## unsupported 6-cation-layer Hf0.5Zr0.5O2 (001) slab cleaved from the monoclinic P21/c phase, Hf and Zr in alternate planes, 2×1 cell, bare, doped with 2 N for O and 1 O vacancy per 53 Å² cell, dopants in the outermost cation layer at the face with the lower vacuum level before doping
r2SCAN+rVV10 results
remark: not checked against measurements
mean cation-only coordination number of N: 4
mean N–ligand bond length: 2.125 Å
average Bader charge on the nitrogen atoms: -1.62 e
distance between the two closest N atoms: 4.95 Å
min. V_O–N spacing: 3.99 Å
mean change of the bond vectors well away from the dopants: 0.01 Å